Calculated properties

Within r2SCAN, rhombohedral Hf8C4N (space group R-3m, No. 166) is found to have a unscreened plasma energy of free electrons of 2.76 eV, a least unscreened plasma energy over polarisations of 1.83 eV, a lowest plasmon of 17.91 eV, a sunlight absorbed by an opaque piece of 49 %, a daylight through a 10 nm film of 31 % and a width of hyperbolic range of 0.00 eV.

Within r2SCAN, orthorhombic MoCo2Rh (space group Amm2, No. 38) is found to have a volume of 13 Å³/atom.

Within r2SCAN shifted to the HSE06 gap, trigonal NaBaLaH6 (space group P3, No. 143) is found to have a refractive index at long wavelengths of 1.95, an electronic permittivity of 3.81, a refractive index at 589 nm of 2.03, a birefringence at long wavelengths of 0.022, a birefringence at 589 nm of 0.019 and a Abbe number of 18.

Within r2SCAN+U, tetragonal InCrSbO6 (space group P42nm, No. 102) is found to have a mean spins with what they induce (Cr) of 2 μB.